First-principles data

crystal & case & method & remark & spin density integrated over the atom's Voronoi cell [electrons] \\
\hline
zinc-blende Si$_{0.5}$Ge$_{0.5}$ & platinum incorporated on the silicon sublattice, an ordered alloy, charge +1, spin 1/2, about C3v symmetry, nucleus: Si with 4 Ge at 2.39 to 2.41 Å, 4.02 Å from the atom with the most spin, mean of 3 alike & DD-PBE0 on HSE06 geometries & sensitive to the k-mesh & 0.038 \\
2H-AlN & complex of scandium incorporated on the aluminum sublattice and silicon incorporated on the aluminum sublattice, charge 0, spin 1/2, about C1 symmetry, nucleus: Al with 4 N at 1.87 to 1.90 Å, 5.32 Å from the atom with the most spin & r2SCAN on HSE06 geometries & - & 0.010 \\